r2SCAN gives Ga<sub>3</sub>AlBP<sub>5</sub> in Imm2 a m<sub>h</sub>* (harmonic average over directions) of 0.270 m0, a Hill-averaged shear modulus G<sub>H</sub> of 63.26 GPa, an E<sub>Hill</sub> of 156.3 GPa, an isotropic Poisson ratio (VRH) of 0.236 and a Vickers hardness predicted by an empirical model of 9.552 GPa.
PBEsol gives BeCdSeTe in I2<sub>1</sub>2<sub>1</sub>2<sub>1</sub> a bulk modulus K of 56 GPa.